- monoclinic Rb2PbZn2Se4 (C2/m, #12): r2SCAN with spin–orbit coupling spin-splitting energy ΔE (VB) 0.00 meV, linear-in-k valence-band spin-splitting parameter 0.00 eV Å, spin splitting of the conduction band 0.00 meV, coefficient α of the linear-in-k spin splitting in the conduction band 0.00 eV Å
- monoclinic Cs2MgCd2Se4 (C2/m, #12): r2SCAN with spin–orbit coupling spin-splitting energy ΔE (VB) 0.00 meV, linear-in-k valence-band spin-splitting parameter 0.00 eV Å, spin splitting of the conduction band 0.00 meV, coefficient α of the linear-in-k spin splitting in the conduction band 0.00 eV Å